MgRhNiIn (F-43m, cubic), (110) facet, slab thickness = 4.4 Å by DFT-HSE06 (remark: doubtful: it includes the strain energy of another functional's geometry) -> surface energy 1.31 J/m²
H3GaNF3 (C2, monoclinic) by GW (G₀W₀@HSE06) -> calculated widest gap near the Fermi level 10.14 eV, calculated gap between filled and empty levels 10.14 eV
Pb2OF2 (P4_2/nmc, tetragonal), (100) facet, slab thickness = 16.3 Å by DFT-HSE06 -> calculated band gap 4.19 eV
Pt3GeBi5 (P31m), (10-10) surface, 22.7 Å film by HSE12 -> work function 4.27 eV
TaSe3 (P2_1/m, monoclinic), Sr_Ta defect (site 1 of 2), on 1 of 12 sublattice sites by r2SCAN+SOC (remark: doubtful: it includes the strain energy of another functional's geometry) -> substitution energy 0.35 eV
HfTaV2S8 (P2/m, monoclinic), ultrathin sheet, thickness 1 layer by rev-vdW-DF2 -> magnetic moment 0.21 μB per atom
Sr2CaLaIr (P4/mmm, tetragonal), Vac_Ir^0 defect, 30-atom host supercell by vdW-DF -> density of states within about 0.4 eV of the Fermi level 0.885 states/eV per atom
K2AgVSe4 (Fddd, orthorhombic), (100) facet, slab thickness = 4.4 Å by DFT-HSE06 -> calculated band gap 1.31 eV
ordered Rb0.8K0.2H (R-3m, rhombohedral), Ba_Rb defect (site 2 of 2), on 1 of 12 sublattice sites by r2SCAN+D3(BJ) -> substitution energy 0.27 eV
Nb2AuC (R3m, rhombohedral) by DFT-PBEsol -> volume 14.6 Å³ per atom
Mg2CoZn3 (R-3m, rhombohedral), Vac_Mg^0 defect, 24-site supercell, all Δμ = 0 relative to the elemental phases by BEEF-vdW -> formation energy 1.57 eV
CaPb2Br6, Vac_Br^0 defect (next to 1 Ca and 2 Pb) in a sheet, 27-atom host supercell by DFT-HSE06 (remark: doubtful) -> ionization energy 5.23 eV
ZrPd5In4 (P4/mmm, tetragonal), (101) facet, slab thickness = 9.8 Å by DFT-r2SCAN -> work function 4.48 eV
LaPt (Fm-3m, cubic), (110) facet, slab thickness = 16.8 Å by vdW-DF-cx (remark: doubtful: it includes the strain energy of another functional's geometry) -> surface energy 1.26 J/m²
Mg5Y (R32, rhombohedral), C_i^0 defect, 24-atom host supercell by DFT-r2SCAN -> largest shift of a host atom 0.146 Å
Zr6RuIn (R-3, rhombohedral), Vac_Ru^0 defect, 32-site supercell, all Δμ = 0 relative to the elemental phases by DFT-r2SCAN -> formation energy 2.82 eV